First-principles data

La2MgAu3Ga4 [P-4m2]
functional: DFT (r2SCAN)
DOS at E_F with SOC: 0.42 per eV per atom

Co2AuTe4 [Fd-3m]
functional: DFT (r2SCAN)
DOS at E_F with SOC: 0.30 per eV per atom

CaRh3GaSn [P-6m2]
functional: DFT (r2SCAN)
DOS at E_F with SOC: 0.53 per eV per atom

RbAmPo2 [R-3m]
functional: r2SCAN+rVV10
DOS at E_F with SOC: 0.87 per eV per atom

Fe4Ir5Zn [P4/mmm]
functional: DFT (r2SCAN)
DOS at E_F with SOC: 0.25 per eV per atom
E_coh with spin-orbit coupling: 5.38 eV/atom

HfFeSi2 [Immm]
functional: DFT (r2SCAN)
DOS at E_F with SOC: 0.41 per eV per atom
E_coh with spin-orbit coupling: 5.56 eV/atom

YSc2PtAu2In3 [Amm2]
functional: DFT (r2SCAN)
DOS at E_F with SOC: 0.43 per eV per atom

HfAuZn [P-62m]
functional: DFT (r2SCAN)
DOS at E_F with SOC: 0.23 per eV per atom

Gd2OsIrP2O2 [P-4m2]
functional: DFT (r2SCAN)
DOS at E_F with SOC: 0.14 per eV per atom

HgH (mercury monohydride) [Fddd]
functional: r2SCAN+rVV10
DOS at E_F with SOC: 0.08 per eV per atom

Ca4GeBi [C2/c]
functional: DFT (r2SCAN)
DOS at E_F with SOC: 0.19 per eV per atom

ordered Ta2.5Nb2.5Rh [C2/m]
functional: DFT (r2SCAN)
DOS at E_F with SOC: 0.61 per eV per atom
E_coh with spin-orbit coupling: 6.85 eV/atom

PdPtB [P2/m]
functional: DFT (r2SCAN)
DOS at E_F with SOC: 0.24 per eV per atom

Sc2Hf3Al [Cmmm]
functional: DFT (r2SCAN)
DOS at E_F with SOC: 1.01 per eV per atom
E_coh with spin-orbit coupling: 5.04 eV/atom

CuNb2Te4 [P3m1]
functional: r2SCAN+rVV10
DOS at E_F with SOC: 0.48 per eV per atom

YPt2Sn [Cmcm]
functional: DFT (r2SCAN)
DOS at E_F with SOC: 0.31 per eV per atom

IrPt2 [I4/mmm]
functional: DFT (r2SCAN)
DOS at E_F with SOC: 1.61 per eV per atom
E_coh with spin-orbit coupling: 5.48 eV/atom

Na3Pa2TiSe6 [C2/m]
functional: DFT (r2SCAN)
DOS at E_F with SOC: 0.38 per eV per atom

Rh8GeSb2 [Immm]
functional: DFT (r2SCAN)
DOS at E_F with SOC: 0.36 per eV per atom

Ba2Ir2In [C2/c]
functional: DFT (r2SCAN)
DOS at E_F with SOC: 0.50 per eV per atom

Ag3PtCl6F2 [C2/m]
functional: DFT (r2SCAN)
DOS at E_F with SOC: 0.23 per eV per atom

Mo2Ni6Ir [Fmmm]
functional: DFT (r2SCAN)
DOS at E_F with SOC: 0.95 per eV per atom

Sr2Pt6SiB [R-3m]
functional: DFT (r2SCAN)
DOS at E_F with SOC: 0.23 per eV per atom

Ba3Tm2OsO9 [P-3m1]
functional: DFT (r2SCAN)
remark: 4f levels left out
DOS at E_F with SOC: 0.19 per eV per atom

CaMg4Au5 [P4/mmm]
functional: DFT (r2SCAN)
DOS at E_F with SOC: 0.33 per eV per atom

Pt3Si [C2/m]
functional: DFT (r2SCAN)
DOS at E_F with SOC: 0.14 per eV per atom
E_coh with spin-orbit coupling: 5.52 eV/atom

La8CoIrAu2 [P2/m]
functional: DFT (r2SCAN)
DOS at E_F with SOC: 1.07 per eV per atom

WCoIr2 [Cmcm]
functional: DFT (r2SCAN)
DOS at E_F with SOC: 0.51 per eV per atom
E_coh with spin-orbit coupling: 6.50 eV/atom

Ta4Ru5Sn [P4/mmm]
functional: DFT (r2SCAN)
DOS at E_F with SOC: 0.79 per eV per atom

Hf2Zr2Al3 [P6/mmm]
functional: DFT (r2SCAN)
DOS at E_F with SOC: 0.38 per eV per atom
E_coh with spin-orbit coupling: 5.35 eV/atom

CuTeSe4 [P2/c]
functional: r2SCAN+rVV10
DOS at E_F with SOC: 0.43 per eV per atom

Y2Pt3GaGe4 [P-4m2]
functional: DFT (r2SCAN)
DOS at E_F with SOC: 0.24 per eV per atom